First-principles data

## SrCaZnN₂ (I4mm)
HSE06 results
V/N: 17.7 Å³ per atom

## InAl₄Sb₅ (I4̄m2)
PBEsol results
transverse elastic wave velocity in the polycrystal: 2.434 km/s
Debye temperature from elastic constants: 259.2 K